Computed values

Within TPSS, B2 ruthenium aluminide (Pm-3m) (+1.5% (111) biaxial strain, out-of-plane dimension fixed) is found to have a density of states within about 0.2 eV of the Fermi energy of 0.814 states/eV per atom and a mean magnitude of the group velocity on the Fermi surface of 5.416 10⁵ m/s.
VTaC (P-3m1) was studied in RPBE, where its density of states within about 0.2 eV of the Fermi energy equals 0.364 states/eV per atom.
NbOS (Cmmm) (pressurized to 6 GPa) was studied in DFT (r2SCAN), where its density of states within about 0.2 eV of the Fermi energy equals 0.459 states/eV per atom.
CrRuCN (P63mc) was studied in DFT (PBEsol), where its density of states within about 0.2 eV of the Fermi energy equals 0.678 states/eV per atom.
Y2PCl3 (P4/mmm) was studied in DFT (PBEsol), where its density of states within about 0.2 eV of the Fermi energy equals 0.256 states/eV per atom.
Within RPBE, L12 PdFe3 (P = 3 GPa, initial space group P4/mmm) is found to have a density of states within about 0.2 eV of the Fermi energy of 1.070 states/eV per atom, a mean magnitude of the group velocity on the Fermi surface of 2.870 10⁵ m/s, a spin polarisation in the vicinity of the Fermi level of -75.40 %, a maximum local spin moment of 2.715 μ_B and a relative enthalpy ΔH vs. the Pm-3m polymorph of 0.00 meV atom⁻¹.
ordered W0.8Mo0.2C (Cm) (-3% axial strain along [010] at fixed cross-section) was studied in DFT (PBEsol), where its density of states within about 0.2 eV of the Fermi energy equals 0.155 states/eV per atom, its strain energy Es equals 23.87 meV atom⁻¹ and its applied uniaxial stress (σ > 0 for tension) equals -24.28 GPa.
NbWMo5 (Fmm2) (+1.6% uniaxial strain along [001], other dimensions held) was studied in MS2, where its density of states within about 0.2 eV of the Fermi energy equals 0.503 states/eV per atom.
Within DFT (r2SCAN), Ni2Pd3CoSi3 (I-4m2) (pressurized to 3 GPa) is found to have a density of states within about 0.2 eV of the Fermi energy of 0.618 states/eV per atom.
Within MS2, gray antimony (Sb) (under uniaxial strain of -0.5% in the [11-20] direction) (remark: doubtful) is found to have a density of states within about 0.2 eV of the Fermi energy of 0.115 states/eV per atom.
TiMo3N4 (P-3m1) was studied in DFT-LDA, where its density of states within about 0.2 eV of the Fermi energy equals 0.411 states/eV per atom.
Sn2CoMnO6 (R3) was studied in DFT (PBEsol) (remark: not the ground state; doubtful), where its density of states within about 0.2 eV of the Fermi energy equals 0.394 states/eV per atom and its spin polarisation in the vicinity of the Fermi level equals -51.66 %.
Co3RuGe2Si2 (Cm) (ε_biax = -1% in the (001) plane) was studied in DFT (PBEsol), where its density of states within about 0.2 eV of the Fermi energy equals 0.569 states/eV per atom, its strain energy Es equals 2.537 meV atom⁻¹ and its mean in-plane stress σ∥ (positive = tensile) equals -3.338 GPa.
Within DFT (PBEsol), Ta3Hf2N5 (R-3m) is found to have a density of states within about 0.2 eV of the Fermi energy of 0.399 states/eV per atom.
Within DFT (PBEsol), Mn4GaAlB4 (C2/m) (+1.5% biaxial strain in the (010) plane) is found to have a density of states within about 0.2 eV of the Fermi energy of 0.592 states/eV per atom, a spin polarisation in the vicinity of the Fermi level of 21.33 % and a maximum local spin moment of 0.502 μ_B.
rock salt titanium carbide was studied in DFT (PBEsol), where its density of states within about 0.2 eV of the Fermi energy equals 0.150 states/eV per atom, its direction-averaged Drude plasma frequency equals 3.605 eV, its orientation-averaged ρλ product equals 23.47 10⁻¹⁶ Ω m² and its mean magnitude of the group velocity on the Fermi surface equals 5.640 10⁵ m/s.
Within PBE+D3(BJ), InVP2Br2 (P-6m2) is found to have a density of states within about 0.2 eV of the Fermi energy of 0.579 states/eV per atom.
Na6CS (P-6m2) was studied in SCAN, where its density of states within about 0.2 eV of the Fermi energy equals 0.191 states/eV per atom.
In8CdNi (C222) was studied in DFT-LDA, where its density of states within about 0.2 eV of the Fermi energy equals 0.433 states/eV per atom.
SnAuLi2 (F-43m) was studied in DFT (PBEsol), where its density of states within about 0.2 eV of the Fermi energy equals 0.250 states/eV per atom, its mean magnitude of the group velocity on the Fermi surface equals 10.61 10⁵ m/s, its direction-averaged Drude plasma frequency equals 6.739 eV and its orientation-averaged ρλ product equals 11.88 10⁻¹⁶ Ω m².
CuAl (Pm-3m) was studied in DFT-LDA, where its density of states within about 0.2 eV of the Fermi energy equals 0.324 states/eV per atom and its mean magnitude of the group velocity on the Fermi surface equals 9.106 10⁵ m/s.
ordered TiSi0.5Ge0.5 (Pmma) (ε_biax = +4.5% in the (100) plane) was studied in PW91, where its density of states within about 0.2 eV of the Fermi energy equals 0.420 states/eV per atom, its strain energy Es equals 25.88 meV atom⁻¹ and its mean in-plane stress σ∥ (positive = tensile) equals 5.260 GPa.
Within DFT (r2SCAN), LiPtGa2 (Fm-3m) is found to have a density of states within about 0.2 eV of the Fermi energy of 0.220 states/eV per atom, a mean magnitude of the group velocity on the Fermi surface of 11.20 10⁵ m/s, a Hill shear modulus of 36.49 GPa, a modulus of elasticity (Hill average) of 99.15 GPa, a single-crystal elastic constant C11 of 133.8 GPa and a single-crystal elastic constant C12 of 108.5 GPa.
Within DFT (PBE), GeSiCSn (R3m) (ε_biax = -3% in the (0001) plane) is found to have a density of states within about 0.2 eV of the Fermi energy of 0.090 states/eV per atom, a strain energy Es of 25.23 meV atom⁻¹ and a mean in-plane stress σ∥ (positive = tensile) of -7.154 GPa.